crystal; symmetry; theory; result
tetragonal Mo5NiP2; I4/mcm; r2SCAN+rVV10; ΔE_f -0.25 eV per atom
tetragonal RuSiO6; P-42_1m; r2SCAN+rVV10; net magnetization 0.00 μB/atom